With r2SCAN+rVV10, we obtain for BuOH adsorbed on dried amorphous SiO2, with strained, exposed Si and 1.4 free OH per nm² (adsorbed as the whole molecule, 0.69 per square nanometre) (remark: one small patch, and a learned potential made the glass; the surface is metastable, as it has a lower form) a minimum O-Si distance between adsorbate O and surface Si of 1.82 angstrom, a largest C-O bond length change upon adsorption of 0.061 angstrom and a largest C-H bond length change upon adsorption of -0.012 angstrom.
Calculations on an O atom (bonded to 2 In and 1 Ga at 1.85 to 2.26 Å) in a-In–Ga–Zn–O with cation ratio In:Ga:Zn = 2:1:1 (sample 4, generated by quenching, no defect introduced) with r2SCAN with semicore states (remark: such values missed their lab check; a learned potential made the glass) yield a nuclear quadrupole coupling constant C_Q of ¹⁷O of 5.31 MHz.
With a collision-limit estimate on ωB97M(2)//PBE0-D3(BJ), we obtain for the gas-phase reaction InF3(OMe2) → InF3 + Me2O (remark: not checked against measurements) an upper-bound log10 k(p→∞) at 200 °C, with k in s⁻¹ of 4.3, an upper-bound log10 k(p→∞) at 300 °C, with k in s⁻¹ of 6.6 and an upper-bound log10 k(p→∞) at 400 °C, with k in s⁻¹ of 8.2.
With GGA-PBEsol, we obtain for the band of the rock of CH3 bonded to N (mixed with the rock of CH3 bonded to C; the lower in wavenumber of 2 such; 4 modes per cell) at the reacting site after the step Ge-H* + Hf(NEtMe)4 → Ge-Hf(NEtMe)3* + HNEtMe on H/Ge(100)-(2×1) at 1 ML coverage (one H on each dimerized Ge) (cell area 1.3 nm²) (remark: the product may have lower forms) a harmonic band position averaged over modes with intensities as weights of 1062 1/cm.